First-principles data

| Compound | Case | Theory | Remark | Result |
|---|---|---|---|---|
| reaction TiCpCl3* → TiCpCl2* + Cl* on Si-terminated C54-TiSi2(111) precovered with 5.1 I per nm² | in-plane cell area 1.36 nm² | harmonic transition-state theory on RPBE//rev-vdW-DF2 | may be too fast, as any rise to the separated fragments isn't counted; the reactant is unbound in this method, so this means little | log10 of the forward rate constant in s⁻¹ (200 °C) 4.0; log10 of the forward rate constant in s⁻¹ (300 °C) 5.4; log10 of the forward rate constant in s⁻¹ (400 °C) 6.3 |
| decomposition of adsorbed Ir(acac)(CO) to adsorbed Ir(CO) and adsorbed acetylacetonate on the (100) surface of iridium | acac: acetylacetonate | harmonic transition-state theory on r2SCAN+rVV10//rev-vdW-DF2 | the same calculation in rev-vdW-DF2 missed its lab check on barriers; the saddle is mainly another motion than the bond's breaking | log10 of the forward rate constant in s⁻¹ (200 °C) 5.7; log10 of the forward rate constant in s⁻¹ (300 °C) 7.1; log10 of the forward rate constant in s⁻¹ (400 °C) 8.0; log10 of the backward rate constant in s⁻¹ (300 °C, per site at unit coverages) 6.8 |
| dissociation of adsorbed SiHCl$_3$ into adsorbed SiCl$_3$ and H on Mo-covered, Si-terminated tetragonal MoSi$_2$(112) (19.4 Mo nm⁻²) | in-plane cell area 1.24 nm² | harmonic transition-state theory on r2SCAN+rVV10//rev-vdW-DF2 | the same calculation in rev-vdW-DF2 missed its lab check on clean surfaces' barriers; an adsorbed state may be short-lived; it may split as it lands; the path may rise further; only an estimate, as no saddle converged; may be too fast, as any rise to the separated fragments isn't counted; further bonds break past the saddle | log10 of the forward rate constant in s⁻¹ (200 °C) 9.7; log10 of the forward rate constant in s⁻¹ (300 °C) 10.1; log10 of the forward rate constant in s⁻¹ (400 °C) 10.5 |
| CH$_2$CH(a) → CH$_2$C(a) + H(a) on RuAl(110)-Al/Ru | - | harmonic transition-state theory on RPBE//rev-vdW-DF2 | - | log10 of the forward rate constant in s⁻¹ (200 °C) 10.4; log10 of the forward rate constant in s⁻¹ (300 °C) 11.0; log10 of the forward rate constant in s⁻¹ (400 °C) 11.4; log10 of the backward rate constant in s⁻¹ (300 °C, per site at unit coverages) 6.5 |
| the reaction Ni(iPr-amd)2* → Ni(iPr-amd)* + iPr-amd* on Ni/Si-terminated NiSi(111) precovered with 3.9 I per nm² | 1.54 nm² cell, iPr-amd: N,N'-diisopropylacetamidinate | harmonic transition-state theory on r2SCAN+rVV10//rev-vdW-DF2 | the same calculation in rev-vdW-DF2 missed its lab check on clean surfaces' barriers; the surface itself rearranges; the layer rearranges into a higher form than its reference, and a lower one may exist; close to its periodic image, so may depend on the cell's size; the path may rise further; a lower path may have been missed; getting through the layer probably has a higher barrier; only an estimate, as no saddle converged; may be too fast, as any rise to the separated fragments isn't counted | log10 of the forward rate constant in s⁻¹ (200 °C) 2.2; log10 of the forward rate constant in s⁻¹ (300 °C) 3.0; log10 of the forward rate constant in s⁻¹ (400 °C) 3.6; log10 of the reaction probability per collision from the gas (300 °C, if the layer doesn't block it) -3.1 |
| elementary step CH$_3$CH(CH$_3$)OH* → CH$_3$C(CH$_3$)OH* + H* on the Ru(0001) surface precovered by 1.9 chd nm⁻² | 1.59 nm² cell, chd: 1,3-cyclohexadiene | harmonic transition-state theory on r2SCAN+rVV10//rev-vdW-DF2 | the same calculation in rev-vdW-DF2 missed its lab check on clean surfaces' barriers; may be too fast, as any rise to the separated fragments isn't counted | log10 of the forward rate constant in s⁻¹ (200 °C) 6.0; log10 of the forward rate constant in s⁻¹ (300 °C) 7.1; log10 of the forward rate constant in s⁻¹ (400 °C) 7.9 |
| reaction Rh(acac)(cod)* → Rh(cyclo[CH2CH2CHCHCH2CHCHCH])(acac)* + H* on Rh(211) precovered with 7.9 NH per nm² | 1.78 nm² cell, acac: acetylacetonate, cod: 1,5-cyclooctadiene | harmonic transition-state theory on RPBE//rev-vdW-DF2 | the surface itself rearranges; may be too fast, as any rise to the separated fragments isn't counted; the reactant is unbound in this method, so this means little | log10 of the forward rate constant in s⁻¹ (200 °C) -4.1; log10 of the forward rate constant in s⁻¹ (300 °C) -1.2; log10 of the forward rate constant in s⁻¹ (400 °C) 0.9 |
| the reaction CoCp(CO)2* → Co(CO)2* + (Cp)* on Si-terminated CoSi2(111) precovered with 16.1 Si per nm² | 1.49 nm² cell | harmonic transition-state theory on rev-vdW-DF2 | this method missed its lab check on clean surfaces' barriers; DFT didn't follow the whole path; may be too fast, as any rise to the separated fragments isn't counted | log10 of the forward rate constant in s⁻¹ (200 °C) 9.3; log10 of the forward rate constant in s⁻¹ (300 °C) 9.9; log10 of the forward rate constant in s⁻¹ (400 °C) 10.3; log10 of the reaction probability per collision from the gas (300 °C) -1.1 |